DFT results

Task: estimate the hybrid DFT (HSE06) result for Ti$_{2}$ZrSrO$_{7}$ (C2).
Answer: average of the 6 shortest interatomic distances from the Sr site 2.560 Å

Q: What does hybrid DFT (HSE06) give for Sr2Ti2SnO8 (C2/m)?
A: The average of the 6 shortest interatomic distances from the Sr site is 2.504 Å.

Task: estimate the DFT (r2SCAN) result for SrScAuSe3 (P21/m).
Answer: average of the 6 shortest interatomic distances from the Sr site 3.158 Å

Q: What does DFT (r2SCAN) give for SrTeWO6 (P3) (on the lattice of BaTeWO6)?
A: The average of the 6 shortest interatomic distances from the Sr site is 2.642 Å.